DFT results

Calculations on Tl₃Y₂SbS₆ (C2/m) with r²SCAN+rVV10 yield a shear modulus G of 28.3 GPa, a modulus of elasticity of 71.9 GPa, a Poisson's ratio of 0.27, a mass density of 5.95 g/cm³, a K of 52.0 GPa and a universal anisotropy index A^U of 0.88.

Calculations on LaBi₃Ti₃O₁₂ (Pc) with r²SCAN yield a shear modulus G of 60.4 GPa, a modulus of elasticity of 148 GPa, a Poisson's ratio of 0.23, a mass density of 7.50 g/cm³, a K of 90.4 GPa and a universal anisotropy index A^U of 0.39.